With WC, we obtain for CrPtTe2 (11-20) (P-3m1) (film 6.2 angstroms in thickness) (remark: doubtful) a spin polarisation near the Fermi level of -9.71 %.
With LDA, we obtain for TiCo (Pm-3m) (remark: doubtful) a spin polarisation near the Fermi level of -2.35 %.
Calculations on NiFe (11-20) (P-6m2) (film 8.6 angstroms in thickness) with PBE (remark: doubtful) yield a spin polarisation near the Fermi level of -75.42 %.
Calculations on MgCu2O3 (Pmmn) with PBE (remark: doubtful) yield a spin polarisation near the Fermi level of 5.17 %.
With PBEsol, we obtain for MnZn (110) (Pm-3m) (film 10.4 angstroms in thickness) (remark: doubtful) a spin polarisation near the Fermi level of -58.45 %.
Calculations on neutral V_Se (2-fold site) in CsFeSe2 (Immm) (32 atoms/cell) with LDA (remark: doubtful: the average over energy may be far from the value at the Fermi level itself, and can even change the other way) yield a spin polarisation near the Fermi level of 7.24 %.
Calculations on a slab cut parallel to the (100) plane of CoFe (thickness ≈ 8 Å) with r²SCAN (remark: doubtful) yield a spin polarisation near the Fermi level of -54.46 %.
With PBE, we obtain for Mn2FeSn (100) (Ama2) (film 8.6 angstroms in thickness) a spin polarisation near the Fermi level of -33.76 % and a largest spin moment on one atom of 3.478 μB.
Calculations on a two-dimensional crystal of NaTiWO4 with r²SCAN (remark: doubtful: the average over energy may be far from the value at the Fermi level itself, and can even change the other way) yield a spin polarisation near the Fermi level of 38.08 %.
With WC, we obtain for N_O (4-fold site) in CsGaRe2O6 (P4/mmm) (doped with 16.7% nitrogen) (remark: doubtful) a spin polarisation near the Fermi level of -14.98 % and a net spin moment of the cell of 0.539 μB.
With AM05, we obtain for Cu_Ni in MnNiP (P-62m) (doped with 16.7% copper) (remark: doubtful: the average over energy may be far from the value at the Fermi level itself, and can even change the other way) a spin polarisation near the Fermi level of -45.76 %.
Calculations on a two-dimensional crystal of VSnSe4 (C2/m) (1-layer slab) with r²SCAN (remark: doubtful) yield a spin polarisation near the Fermi level of 63.68 %.
With r²SCAN, we obtain for a vanadium-on-chromium substitution in CrMnSb2 (Pnnm) (doped with 25% vanadium) (remark: doubtful: the average over energy may be far from the value at the Fermi level itself, and can even change the other way) a spin polarisation near the Fermi level of 12.09 %.
With PBE, we obtain for C_N (next to 3 V) in Al3V3N8 (P-6) (doped with 12.5% carbon) a spin polarisation near the Fermi level of -1.00 %.
Calculations on As substituting for Se in a sheet of FeSe (25% As) with r²SCAN yield a spin polarisation near the Fermi level of 22.71 %.
Calculations on a slab cut parallel to the (111) plane of Fe3Pt (thickness of about 9 Å, with substitution of the outermost Fe by Mn) with PW91 (remark: doubtful) yield a spin polarisation near the Fermi level of -56.00 %.
Calculations on Ga_Fe in full-Heusler Co2FeAl (on 1 of 8 sublattice sites) with WC (remark: doubtful: the average over energy may be far from the value at the Fermi level itself, and can even change the other way) yield a spin polarisation near the Fermi level of 2.92 %.
Calculations on PdNi3 (P4/mmm) with PBE (remark: doubtful: the average over energy may be far from the value at the Fermi level itself, and can even change the other way) yield a spin polarisation near the Fermi level of -64.81 %.
Calculations on CoFe2 (Cmmm) with LDA yield a spin polarisation near the Fermi level of -16.29 % and a largest spin moment on one atom of 2.588 μB.
Calculations on CoPt3Pd8Ni4 (R3m) with PBEsol yield a spin polarisation near the Fermi level of -36.57 % and a largest spin moment on one atom of 2.001 μB.
Calculations on Co_Fe in bcc elemental iron (on 1 of 32 sublattice sites) with LDA yield a spin polarisation near the Fermi level of 28.93 % and a largest spin moment on one atom of 2.158 μB.
With PBE, we obtain for CoPtAuCu (110) (Pmm2) (film 8.9 angstroms in thickness) (remark: doubtful) a spin polarisation near the Fermi level of -67.58 %.
Calculations on KFeF3 (I4/mcm) with r²SCAN yield a spin polarisation near the Fermi level of -100 %.
Calculations on TiMoS3Te (P3m1) with r²SCAN (remark: doubtful) yield a spin polarisation near the Fermi level of 19.56 %.
With PBE, we obtain for inverse Heusler Mn2RuSi (F-43m) (remark: doubtful: the average over energy may be far from the value at the Fermi level itself, and can even change the other way) a spin polarisation near the Fermi level of 73.93 %.
Calculations on O substituting for N (site 2 of 4) in TiMoN2 (P3m1) (25% O) with r²SCAN yield a spin polarisation near the Fermi level of -4.69 % and a largest spin moment on one atom of 0.158 μB.
With PBEsol, we obtain for Fe2RuPb (110) (Fm-3m) (film 4.3 angstroms in thickness) a spin polarisation near the Fermi level of -32.73 % and a largest spin moment on one atom of 2.673 μB.
With AM05, we obtain for CoAuCuIn (110) (F-43m) (film 4.3 angstroms in thickness) (remark: doubtful) a spin polarisation near the Fermi level of -70.11 % and a largest spin moment on one atom of 1.349 μB.
Calculations on CoAg (11-20) (P-6m2) (film 6.7 angstroms in thickness) with PBE (remark: doubtful) yield a spin polarisation near the Fermi level of -75.49 %.
With PBE, we obtain for Cr2CN (P-3m1) a spin polarisation near the Fermi level of 40.53 %.
Calculations on neutral O_i in spinel nickel(II) chromite (Fd-3m) (28 atoms/cell) with r²SCAN yield a spin polarisation near the Fermi level of 83.15 %, a net spin moment of the cell of 14 μB and a largest spin moment on one atom of 2.812 μB.
Calculations on CeRuPO (P4/nmm) with PBE yield a spin polarisation near the Fermi level of 71.92 % and a largest spin moment on one atom of 0.580 μB.